Computed values

trigonal Ga3N2 (P3m1, no. 156) by DFT (r2SCAN) -> V/N 12.9 A^3/atom
monoclinic CoF3 (C2/m, no. 12) by r2SCAN+U -> magnetic moment 0.00 Bohr magnetons per atom